Calculated properties

Formula; Functional; r_min(Lu–C), centre to ligand [Å]; Longest Lu–C coordination distance at the Lu center [Å]; IAO charge on the central Lu [e]; Q_Bader of the central Lu [e]; Separation of the two central atoms [Å]
gaseous [LuEt3]2; PBE0-D3(BJ); 2.293; 2.482; 1.13; 1.95; 3.234